## amorphous SiO2 with 4.1 OH per nm², reaction O-[C3H9Si]* + GaCl3 → O-GaCl2* + [C3H9Si]Cl at a full inhibitor layer of (dimethylamino)trimethylsilane (bound by SiMe3(NMe2) + H* → SiC3H9* + C2H7N; 2.8 per nm²), less one molecule per cell,, 1.45 nm² cell
r2SCAN+rVV10 results
remark: one patch of a glass that a learned potential made; the slab has a lower form
QTAIM charge of the reacting O atom at the transition state: -1.52 e
QTAIM charge of the reacting Si atom at the transition state: 2.83 e
QTAIM charge of the reacting Ga atom at the transition state: 1.75 e
QTAIM charge of the reacting Cl atom at the transition state: -0.62 e